{"formula": "Sc4Sb3Se", "sg": "Pmm2", "xc": "PET-OMat-S (machine-learned potential)", "shear modulus (Hill average) [GPa]": 37.38, "Young's modulus (Hill average) [GPa]": 93.68, "Poisson's ratio (Hill average)": 0.253, "longitudinal speed of sound in a polycrystal [km/s]": 4.667, "transverse speed of sound in a polycrystal [km/s]": 2.684, "elastic Debye temperature [K]": 303.6}